Compound & Case & Functional & Remark & Areal density of contacts from the film's N to the electrode's Nb [per nm²] & Shortest length of contacts from the film's N to the electrode's Nb [Å] & Mean length of contacts from the film's N to the electrode's Nb [Å] & Areal density of contacts from the film's Al to the electrode's Nb [per nm²] & Shortest length of contacts from the film's Al to the electrode's Nb [Å] & Mean length of contacts from the film's Al to the electrode's Nb [Å] \\
\hline
shorted MIM capacitor with a wurtzite Al$_{0.67}$Sc$_{0.33}$N(0001) dielectric and Mo(110) electrodes & 8 cation planes thick, ordered alloy with zigzag chains of the rarer cation, bcc Mo strained to fit the film, abrupt single-domain model, with Nb in place of the metal of the electrode's first plane at its top interface, polarized away from the top interface, at the interface that the polarization points away from & r²SCAN+rVV10 & not checked against measurements & 22.9 & 2.15 & 2.42 & 18.1 & 2.76 & 3.05 \\